Simulation summary

At the r2SCAN on HSE06 geometries level, an O substitutional on C next to a Si-on-C antisite defect in 4H-silicon carbide (polytype: 4H, defect charge: +1, total spin: 1/2, sites: hexagonal C and quasi-cubic C, approx. defect point group: Cs) (remark: this charge is never the stable one) shows a total carbon spin population of 0.19 electrons, a total oxygen spin population of 0.10 electrons and a total silicon spin population of 0.71 electrons.
At the DD-PBE0 on HSE06 geometries level, Ni on C's site in C (Fd-3m) (charge +1, spin 1/2, about C2v symmetry) shows a total carbon spin population of 0.70 electrons and a total nickel spin population of 0.30 electrons.
According to DD-PBE0 on HSE06 geometries, a C substitutional on O next to a Sr substitutional on Hf in monoclinic hafnium oxide (defect charge -1, S = 1/2, O position (3 × Hf, d_avg = 2.08 Å), ~C1 point symmetry) has a total carbon spin population of 0.72 electrons, a total hafnium spin population of 0.07 electrons, a total oxygen spin population of 0.21 electrons and a total strontium spin population of 0.00 electrons.